First-principles data

| formula | symmetry | theory | result |
|---|---|---|---|
| hexagonal Zr4SnC2Se | P-6m2 | r2SCAN+rVV10 | volume 17.2 Å³/atom |
| cubic CdPo | F-43m | r2SCAN+SOC | formation energy -0.27 eV/atom |